Simulation summary

| Compound | Symmetry | Functional | Spin magnetisation [T] |
|---|---|---|---|
| strontium manganese iron phosphide SrMnFeP2 | I-4m2 | r2SCAN + spin-orbit coupling | 0.12 |
| gold chromium telluride AuCr2Te4 | Fd-3m | r2SCAN + spin-orbit coupling | 0.35 |
| intermetallic ZrCoRhSn | F-43m | r2SCAN + spin-orbit coupling | 0.35 |
| intermetallic Nb2FePd | P4/mmm | r2SCAN + spin-orbit coupling | 0.28 |